Computed values

c-indium oxide, Pb_In center, In(C2) site, q = +1 / r²SCAN / shortest Pb–O distance around Pb (×2): 2.14 Å / stretching force constant between lead and each of its 2 nearest oxygen atoms: 8.1 eV/Å² / d(Pb–O) for the 3rd–4th nearest O atoms: 2.21 Å / Pb–O stretching force constant for the 3rd to 4th nearest O atoms: 5.3 eV/Å² / interatomic distance r between Pb and its 5th–6th closest O atoms: 2.23 Å / radial spring constant between lead and the 5th to 6th closest oxygen atoms: 4.8 eV/Å²